Calculated properties

crystal  symmetry  system  method  result
Fe3CoMnNi  P4mm  +1.6% biaxial strain in the (001) plane, other dimensions held  GGA-PBEsol  density of states within about 0.2 eV of the Fermi level 1.309 states/eV per atom; spin polarisation near the Fermi level -23.61 %; largest spin moment on one atom 2.778 μB; mean in-plane stress, positive in tension 6.371 GPa
orthorhombic W<sub>2</sub>Ru<sub>5</sub>Co  Amm2  -  HSE06  density of states within about 0.2 eV of the Fermi level 0.541 states/eV per atom